Calculated properties

Within DFT (LDA), the (100) surface of Ag2HgSiTe4 (I-42m) (6.2 Å film) is found to have an E_vac − E_CBM of 4.3 eV.

A substitutional Ga impurity at the Si site (GaSi) (site 2 of 2) in MgZnSi2O6 (R3, no. 146) (25% Ga-doped) was studied in DFT (PBE) (remark: doubtful), where its net μ_spin per cell equals 0.999 μB and its maximum local spin moment equals 0.143 μB.